{"formula": "moganite (SiO2)", "case": "(001) facet, 13.7 Å thick", "xc": "BKS (force field)", "remark": "doubtful", "E_surf [J/m^2]": 3.08, "lab value": "SiO2 (phase not stated): mean surface energy = 0.307 J/m² (silica)"}
{"formula": "vacancy-ordered double perovskite Cs2PtBr6", "case": "(110) facet, 3.9 Å thick", "xc": "PET-OMAD-S (machine-learned potential)", "E_surf [J/m^2]": 0.10}
{"formula": "hcp Cu", "sg": "P63/mmc", "case": "(0001) surface, 12.5 Å film", "xc": "PBE", "remark": "doubtful: it includes the strain energy of another functional's geometry", "E_surf [J/m^2]": 1.27, "lab value": "Cu (Fm-3m): mean surface energy = 1.725 J/m² (crystal-vapour)"}
{"formula": "orthorhombic ZnSb", "sg": "Pbca", "case": "(010) surface, 11.7 Å film", "xc": "LDA", "E_surf [J/m^2]": 0.60}
{"formula": "α-Ti", "case": "(10-10) facet, 10.2 Å thick", "xc": "PBE", "E_surf [J/m^2]": 2.05, "lab value": "Ti (P63/mmc): mean surface energy = 1.7 J/m²"}
{"formula": "B2 WMo", "sg": "Pm-3m", "case": "(110) surface, 6.7 Å film", "xc": "PBEsol", "E_surf [J/m^2]": 3.42}
{"formula": "Sc2O3", "sg": "R-3c", "case": "(0001) surface, 4.7 Å film", "xc": "PBEsol", "E_surf [J/m^2]": 1.56}
{"formula": "Mg2Sn3O8", "sg": "C2/m", "case": "(100) facet, 9.9 Å thick", "xc": "PET-OMAD-S+D3(BJ) (machine-learned potential)", "E_surf [J/m^2]": 0.86}